First-principles data

When ScGaO3 (space group #155) is calculated with DFT-PBEsol, the density is 5.058 g cm⁻³, the average nearest-neighbor distance is 1.994 angstrom, the a is 5.154 angstrom, the lattice parameter c is 13.93 angstrom and the ⟨d_NN⟩ (Sc site, 6-fold coordination) is 2.111 angstrom.
When B2NP (space group P-6m2) is calculated with rev-vdW-DF2, the density is 2.256 g cm⁻³, the average nearest-neighbor distance is 1.688 angstrom, the a is 2.924 angstrom, the lattice parameter c is 6.621 angstrom and the ⟨d_NN⟩ (B site, 3-fold coordination) is 1.688 angstrom.
We ran DFT-PBE on In3GaYN5 (space group #160) and found that its density is 6.052 g cm⁻³, its average nearest-neighbor distance is 2.131 angstrom, its a is 3.540 angstrom, its lattice parameter c is 43.47 angstrom and its ⟨d_NN⟩ (Y site, 4-fold coordination) is 2.222 angstrom.
We ran DFT-PBE on Ga3AlO6 (space group #148) and found that its density is 5.650 g cm⁻³, its average nearest-neighbor distance is 1.924 angstrom, its a is 5.002 angstrom and its lattice parameter c is 27.04 angstrom.